Simulation summary

AlB$_{12}$Mg$_2$Nb$_3$ (space group P6/mmm, #191), spin-orbit: if heavy by r2SCAN with the coupling to phonons -> γ (r2SCAN, with SOC correction if any) 16.26 mJ/(mol K²)
CsCuO (space group Pnma), temperature: 600, bands: hse06, carriers: holes, doping: 19 by perturbation theory (r2SCAN+U) -> ion-clamped dielectric constant passed to AMSET 3.6
LaPtSb (space group F-43m, #216) by DFT-r2SCAN -> bulk elastic modulus 92 GPa
CdAs2Cl2 (space group R-3m) by rev-vdW-DF2 -> formation energy -0.7 eV atom⁻¹
NiSnO3 (space group R-3) by r2SCAN+rVV10 -> net magnetic moment μ 0.0 Bohr magnetons per atom
zinc-blende MgTe, (100)-oriented surface by r2SCAN+rVV10 -> surface energy γ 0.6 J m-2
GeLiMg$_4$Pd$_4$Sb$_3$ (space group R3m, #160) by DFT-PBEsol -> D$_{calc}$ 6.57 g/cc, energy above the lowest-energy combination of other phases 26 meV per atom, DOS at the Fermi level 0.38 per eV per atom
Sc2RuGe (space group F-43m), temperature: 300 by Boltzmann equation in the hybrid HSE06 -> directionally averaged HSE06 κ$_L$ at room temperature 1.8 W/mK, κ$_L$ along the lowest-κ direction at room temperature (HSE06, BTE) 1.75 W/mK, ratio of largest to smallest principal lattice thermal conductivity at room temperature from the phonon Boltzmann equation at the HSE06 level 1.00, mean relative phonon linewidth at room temperature (BTE, HSE06) 7.63 %, proportion of lattice thermal conductivity due to interband phonon tunnelling at room temperature (Boltzmann transport, HSE06) 23.00 %
rock-salt AlP (space group Fm-3m, #225), spin-orbit: if heavy by DFT-r2SCAN -> logarithmic moment ω$_{log}$ of the Eliashberg spectral function at the r2SCAN level, after any spin-orbit correction 19.8 meV, r2SCAN London penetration depth λ$_L$ in the clean limit, including any SOC correction 59 nm, r2SCAN superconducting coherence length in the clean limit, including any spin-orbit correction 43 nm, superconducting gap variation across the Fermi surface (r2SCAN, SOC-corrected where applicable) 41 %, product λ⟨ω²⟩ of EPC constant and mean square phonon frequency in r2SCAN, with any SOC correction 534 meV², depairing current density J$_d$ of the defect-free crystal 68 MA/cm²
IrRe (space group P-6m2, #187), (0001)-oriented surface by DFT-r2SCAN -> surface energy γ 3.0 J m-2
Be$_2$MgS$_3$ (space group Cmc2$_1$, #36), temperature: 300, mass of: Mg, mass: 65.4 by Boltzmann equation in r2SCAN, with Mg's mass set to 65.4 -> orientation-averaged phonon thermal conductivity at room temperature from the Boltzmann transport equation using r²SCAN and a modified mass for one element 16.40 W/mK, maximum directional κ$_L$ at room temperature from the r2SCAN phonon Boltzmann transport equation with one element's mass modified 17.73 W/mK, lattice thermal conductivity along the least conductive direction at room temperature (BTE, r2SCAN, one element's atomic mass modified) 14.94 W/mK, ratio of maximum to minimum directional lattice thermal conductivity at room temperature from the Boltzmann transport equation with r2SCAN and an altered atomic mass for one element 1.19, direction-averaged κ$_L$ at room temperature without isotope scattering (r2SCAN phonon BTE, modified atomic mass for one element) 17.06 W/mK, mean phonon Γ/ω at room temperature (r2SCAN BTE, atomic mass of one species altered) 0.76 %
ScGeSbTe4 (space group Pnma) by phonons at Γ and the response to a field (r2SCAN) -> ε$_{static}$ as supplied to AMSET 26.0, effective polar phonon frequency in energy units 10 meV
HfTeS (space group P-3m1) by isotropic Eliashberg theory in r2SCAN -> isotropic Eliashberg T$_c$ (r2SCAN) 0.0 K
K2CuHgSiAs3 (space group Pm) by an independent-particle absorption spectrum (r2SCAN, shifted to HSE06's gap) -> computed absorption onset relative to the band gap 0.28 eV, birefringence at a wavelength of 589 nm 1.680, real refractive index (589 nm) 3.22
Sr2CdBiAs (space group Cmc21), (011) surface by r2SCAN+rVV10 (remark: may be polar) -> surface energy γ 0.7 J m-2
skutterudite Ir$_2$S$_3$Sn$_3$ by DD-r2SCANH with spin-orbit coupling -> excess of the smallest direct bandgap over the fundamental bandgap at the DD-r2SCANH level 0.07 eV
CdCsRbSnTe$_4$ (space group P-42c, #112) by r2SCAN+rVV10 -> largest principal value of the r2SCAN BTE lattice thermal conductivity tensor at room temperature 1.28 W/mK
BaHfLa$_7$O$_{24}$Y$_7$ (space group P1, #1) by DFT-HSE06 -> computed band gap with SOC 6.20 eV
CCuY (space group P4$_2$/mmc, #131) by MS2 -> average volume per atom 16 Å3/atom
TcAlGe (space group I4mm) by DFT-r2SCAN -> D$_{calc}$ 7.75 g/cc, energy above the lowest-energy combination of other phases -91 meV per atom, cohesive energy E$_c$ 5.04 eV atom⁻¹
pyrite-type AuSb$_2$ by DFT-r2SCAN -> current spin polarization (I$_{maj}$ − I$_{min}$)/(I$_{maj}$ + I$_{min}$) 0.00 %, minimum directional plasma frequency 4.88 eV, plasma frequency maximized over polarization directions 4.88 eV, ρλ figure of merit 16.8 10⁻¹⁶ Ω m², (ρλ)_min (best transport axis) 16.8 10⁻¹⁶ Ω m², worst-axis ρλ product 16.8 10⁻¹⁶ Ω m²
Be$_3$Se$_4$Zn (space group P6$_3$mc, #186) by DD-r2SCANH with spin-orbit coupling -> excess of the smallest direct bandgap over the fundamental bandgap at the DD-r2SCANH level 0.00 eV
Li$_3$NbP$_4$Sr$_2$ (space group P-3m1, #164), temperature: 300 by DFT-r2SCAN -> lattice contribution to the c-axis thermal conductivity at room temperature from Boltzmann transport theory at the r2SCAN level 4.11 W/mK
SnGeSi2 (space group I212121), (100) surface by DFT-r2SCAN -> surface energy γ 1.1 J m-2